Calculated properties

Compound & Symmetry & System & Theory & Volume [Å³/atom] \\
\hline
Al$_{2}$Cd$_{2}$SiGeO$_{8}$F$_{2}$ & C2, No. 5 & uniaxial strain ε = -0.8% along [010] & HSE06 & 11.0 \\